Simulation summary

Within r2SCAN meta-GGA, Ag2CuF6 in P21/c is found to have an enthalpy of formation of -1.48 eV per atom.
Within r2SCAN+U, barium manganese technetium oxide (Ba2MnTcO6) in P-6m2, No. 187 is found to have a volume per atom of 14.3 Å³ per atom.
cesium nickel gold oxide (Cs4NiAu3O) in Cm, No. 8 was studied in GGA-PBE, where its maximum magnetic moment on an individual atom equals 1.14 μ_B, its spontaneous magnetization equals 0.00 T, its unsigned degree of spin polarisation at E_F equals 1 % and its magnetic energy difference ΔE = E_other − E_FM (lowest-energy other order) equals -1 meV per magnetic atom.
intermetallic Ti2TaSn in P42/mmc, No. 131 was studied in GGA-PBE, where its maximum magnetic moment on an individual atom equals 0.10 μ_B, its spontaneous magnetization equals 0.05 T, its unsigned degree of spin polarisation at E_F equals 1 % and its magnetic energy difference ΔE = E_other − E_FM (lowest-energy other order) equals 0.0 meV per magnetic atom.
In experiments on CsNiF3 (phase not stated), the saturation moment per atom is 0.12 μB (4.2 K, not the form ordering near 2.7 K). hexagonal CsNiF3 was studied in GGA-PBE, where its magnetization M equals 0.40 μ_B/atom.
Experimentally, FePO4 (Cmcm) has a density of 3.86 g/cm³ (ε, orthorhombic, CrVO4 type, 298 K, average of several determinations, X-ray crystal structure). Within HSE06 hybrid DFT, FePO4 in Cmcm is found to have a computed smallest direct band-gap energy E_g,dir of 3.45 eV and a ρ of 3.84 g cm⁻³.
Within r2SCAN+rVV10, Sc(OH)2Br in Pcca, No. 54 is found to have a ρ of 3.12 g cm⁻³, a formation energy with respect to competing phases of 54 meV/atom and a cohesive energy per atom of 4.72 eV per atom.
Within DD-r2SCANH with spin-orbit coupling, BaP2N4 in I-4m2, No. 119 is found to have a computed E_gap of 4.75 eV.